First-principles data

According to HSE06, ordered SnSe0.5S1.5 in No. 166 has a mixing energy relative to SnS2 and SnSe2 in the Fd-3m structure of 3.031 meV atom⁻¹.